DFT results

| formula | symmetry | case | method | electron affinity χ [eV] |
|---|---|---|---|---|
| Li<sub>2</sub>TeF<sub>6</sub>(10-10) | P-31m | thickness t = 13.1 Å | r2SCAN | 1.60 |